r2SCAN+D4 predicts that CH4N2S (space group P21/c) (external pressure of 4 GPa) (remark: doubtful) has a directionally averaged hole effective mass (harmonic mean) of 1.938 m₀.